When AgCa$_2$ScSe$_4$ (P2/m, no. 10) is calculated with r²SCAN, the hole effective mass along the b axis is 0.31 m₀, the hole effective mass along [101] is 0.74 m₀ and the hole effective mass along [10−1] is 2.5 m₀.

When BNiO$_5$Sb (C2/c, no. 15) is calculated with r2SCAN+U, the m$_h$* (14° from a*) is 1.4 m₀, the hole effective mass along the b axis is 4.2 m₀ and the m$_h$ at 14° to [001] is 4.3 m₀.

When BeBr$_4$CsRb (P2$_1$/m, no. 11) is calculated with r2SCAN+rVV10, the hole effective mass along the b axis is 0.64 m₀, the hole effective mass at 2 degrees from the crystallographic a direction is 11 m₀ and the valence-band hole effective mass at an angle of 2° to the reciprocal axis c* is 47 m₀.

We ran r2SCAN+rVV10 on Cl$_6$CuHK$_2$ (P2$_1$/c, no. 14) and found that its valence-band hole effective mass at an angle of 11° to the reciprocal axis c* is 3.4 m₀, its hole effective mass along the b axis is 13 m₀ and its hole effective mass at 11 degrees from the crystallographic a direction is 39 m₀.

When C12H16CaCl2N4O4 (C2/c) is calculated with r2SCAN+rVV10, the hole effective mass at 12 degrees from the crystallographic a direction is 15 m₀ and the valence-band hole effective mass at an angle of 12° to the reciprocal axis c* is 36 m₀.

When La3AuGeS7 (P63) is calculated with r²SCAN, the m* of holes parallel to the (001) plane is 4.0 m₀ and the hole effective mass along c is 0.43 m₀.

We ran r2SCAN+rVV10 on Bi$_{10}$Ca$_2$O$_{17}$ (P1, no. 1) and found that its hole mass 3° off [110] is 6.5 m₀, its hole mass 19° off [1−10] is 8.6 m₀ and its valence-band hole effective mass at an angle of 18° to the reciprocal axis c* is 22 m₀.

When Bi2PdZrO6 (C2) is calculated with r²SCAN, the hole effective mass along the b axis is 1.1 m₀, the hole effective mass along c is 1.8 m₀ and the hole effective mass perpendicular to the bc plane is 2.5 m₀.